Simulation summary

Calculations on Nb₄Co₅Sb₅ [I-4, tetragonal] with r2SCAN yield a calculated widest band gap in the vicinity of the Fermi level of 1.183 eV and a calculated energy gap between occupied and unoccupied states of 1.183 eV.

With r2SCAN, we obtain for Ta₅WC₆ [C2/m, monoclinic] a cell length a of 10.42 Å, a cell length b of 3.142 Å and a c-axis length of 8.896 Å.

Calculations on the (001) facet of Rb₂PdH₂ [I4/mmm, tetragonal] (6.3 Å thick) with AM05 yield an electron affinity of 0.36 eV.

Calculations on the (11-20) surface of LiNbO2 [R3m] (7.2 Å film) with r2SCAN yield a VBM depth below vacuum of 3.23 eV.

Calculations on a zinc substitutional on aluminum in Al₆Ge₅ [R-3c, rhombohedral] (1/24 substitution) with vdW-DF2 (remark: doubtful: it includes the strain energy of another functional's geometry) yield a substitutional energy of 0.54 eV.

Calculations on a sodium substitutional on gallium (site 1 of 2) in gamma-gallium selenide [R3m, rhombohedral] (1/14 substitution) with LDA (remark: doubtful: it includes the strain energy of another functional's geometry) yield a substitutional energy of 0.57 eV.

With HSE06, we obtain for the (010) facet of K₂Li₂HfSe₄ [C2/m, monoclinic] (8.0 Å thick) a calculated minimum direct band gap of 2.530 eV.

Calculations on the (110) facet of MgCo₅Ga₄ [P4/mmm, tetragonal] (8.1 Å thick) with r2SCAN (remark: doubtful) yield a surface energy γ of 1.45 J m-2.

Calculations on a neutral cadmium antisite on the zinc site in Mg₄CdZnO₆ [C2/m, monoclinic] (relative to the pure elements, supercell of 48 atoms) with r2SCAN yield an energy of formation of 0.78 eV.

With r2SCAN, we obtain for Pb₃MgZnSn₃S₈ [Cm, monoclinic] a harmonic mean of the directional hole effective masses of 0.384 m_0.

Calculations on a neutral zirconium vacancy in Zr₂InGa₂ [P4/mbm, tetragonal] (30 atoms/cell) with r2SCAN yield an average nearest-neighbor outward relaxation at the defect site of -0.066 Å and a maximum host-atom displacement of 0.106 Å.

With MACE-MPA-0 (machine-learned potential), we obtain for MnCo₅Ga₆ [Immm, orthorhombic] a mean atomic volume of 12.2 Å³ per atom.